compound	symmetry	case	method	remark	result
Co2NiCu3	P3m1	-	PET-OMat-S (machine-learned potential)	-	B0 170 GPa
(10-10) barium zirconate surface	#167	film thickness 3.4 Å	r²SCAN	-	VBM depth below vacuum 5.7 eV
Mg2Ni3As (magnesium nickel arsenide)	#194	(10-10) surface, film thickness 4.3 Å	HSEsol	-	electronic density of states near the Fermi level (within about 0.2 eV) 0.524 states/eV per atom
Pb4Sn4SeS5Te2	#42	-	Hartree-Fock	doubtful: it includes the strain energy of another functional's geometry	mixing energy relative to Pb2Sn2S3Te and Pb2Sn2Se3Te in the Pmm2 structure -0.953 meV per atom
TiMo2Se6	P3m1	neutral Se vacancy (site 3 of 6), 36-atom cell	HSE06	-	electronic density of states near the Fermi level (within about 0.4 eV) 0.130 states/eV per atom
Ca2AuGa	Amm2	(010) surface, 4.1 Å film	r²SCAN	-	γ_surf 0.7 J/m2
Zr5NbB4C	C2/m	-	r²SCAN	-	computed band-gap energy 0.0 eV
MnFeSnF6 (manganese iron tin fluoride)	#5	-	HSE06	-	largest local spin magnetic moment μ_spin 4.454 Bohr magnetons
CoIn intermetallic	#191	Ga replacing In (site 2 of 2), 1 out of 18	PBEsol+DMFT	-	highest long-lived on-site d-electron moment in the paramagnetic (PM) phase 0.644 Bohr magnetons; max. instantaneous d moment 1.498 Bohr magnetons
Mn2Fe5Co intermetallic	#156	(11-20) surface, film thickness 4.9 Å	HSE06	doubtful: the cells may differ in a second way, such as a distortion that only some of them made, so their differences needn't come from the stated change	total magnetic moment per atom 3.1 Bohr magnetons per atom
Fe3Pt6MnNi2 intermetallic	#12	-	rev-vdW-DF2	not the ground state	electronic density of states near the Fermi level (within about 0.4 eV) 1.040 states/eV per atom; spin polarization near the Fermi level -41.61 %; largest local spin magnetic moment μ_spin 3.457 Bohr magnetons
(001) copper tungstate surface	#14	film thickness 7.9 Å	GGA-PBEsol	not the ground state; doubtful: two programs disagree under PBEsol	electronic density of states near the Fermi level (within about 0.2 eV) 0.114 states/eV per atom
TiCuSb (titanium copper antimonide)	#139	(001) surface, film thickness 13.4 Å	WC	-	electronic density of states near the Fermi level (within about 0.2 eV) 0.720 states/eV per atom
HfSiC2	#115	Ga replacing Si, 1 out of 8	vdW-DF3-opt1	-	ΔE_sub 0.9 eV
In5Bi2Te (indium bismuth telluride)	#42	neutral Bi vacancy, 32-atom simulation cell	BEEF-vdW	-	electronic density of states near the Fermi level (within about 0.4 eV) 0.441 states/eV per atom
Li4Ba2SrCaP4	#12	-	LDA	-	harmonic mean of the directional hole effective masses 0.214 m0
NbV5W4 intermetallic	#123	(110) surface, film thickness 8.6 Å	LDA	doubtful: it includes the strain energy of another functional's geometry	γ_surf 3.1 J/m2
TiNbV intermetallic	#129	(110) surface, film thickness 8.9 Å	LDA	-	electron work function 4.7 eV
Ca3Au8Si3 (calcium gold silicide)	#2	Pd replacing Au (site 4 of 4), 1 out of 16	WC	doubtful: it includes the strain energy of another functional's geometry	ΔE_sub -0.6 eV
AuCuSn2	R-3	(11-20) surface, 3.7 Å film	r²SCAN	-	electron work function 4.5 eV
tetragonal VIr	-	Al replacing vanadium, 1 out of 16	r2SCAN+SOC	doubtful: it includes the strain energy of another functional's geometry	ΔE_sub -0.5 eV
scheelite-type barium tungstate	-	Bi replacing W, 1 out of 4	HISS	doubtful: the cell isn't fully relaxed	computed maximum gap around the Fermi energy 2.826 eV; computed gap between the highest occupied and lowest unoccupied levels 1.111 eV; total spin magnetic moment of the cell 1 Bohr magnetons; largest local spin magnetic moment μ_spin 0.506 Bohr magnetons
(11-20) HfTaCN surface	#166	film thickness 7.9 Å	GGA-PBEsol	-	electron work function 3.7 eV
W2IrCo intermetallic	#123	neutral Co vacancy, 32-atom simulation cell	SOGGA11	-	electronic density of states near the Fermi level (within about 0.4 eV) 0.671 states/eV per atom
NaBrF2	P63/mmc	I substituting for Br, 1 in 8	r²SCAN	-	ΔE_sub -0.3 eV
BaMnP2Se8	#147	-	SevenNet-l3i5 (machine-learned potential)	-	Hill-averaged shear modulus GH 7.64 GPa; Hill Young's modulus EH 17.05 GPa; elastic constant C11 21.68 GPa; elastic constant C12 3.42 GPa; elastic constant C13 0.43 GPa; elastic constant C33 15.88 GPa
Ta4InSe4S4	F-43m	(001) surface, 15.6 Å film	r²SCAN	-	average nearest-neighbor distance ⟨dNN⟩ 2.459 Å; slab thickness d between the centres of the outermost atoms 13.67 Å; smallest interatomic separation 2.330 Å
Cd6HgS4Se3	#160	Zn replacing Cd (site 4 of 6), 1 out of 18	MACE-MPA-0 (machine-learned potential)	-	ΔE_sub -0.2 eV
Ti2Ir2NiCuGa2	#115	neutral antisite Ir on the Cu sublattice, 32-site supercell, all Δμ = 0 relative to the elemental phases	r²SCAN	-	formation enthalpy -1.4 eV
CdSnZnO3 (cadmium tin zinc oxide)	#11	Li replacing Zn, 1 out of 4	LDA	doubtful: it includes the strain energy of another functional's geometry	ΔE_sub -0.5 eV
In6P3AsSb2	#6	neutral In vacancy (site 4 of 6), 24-site supercell, all Δμ = 0 relative to the elemental phases	GGA-PBEsol	-	formation enthalpy 2.7 eV
Ru7IrSi8 (ruthenium iridium silicide)	#69	neutral Ru vacancy (site 3 of 3), 32-site supercell, all Δμ = 0 relative to the elemental phases	SevenNet-0 (machine-learned potential)	-	formation enthalpy 1.2 eV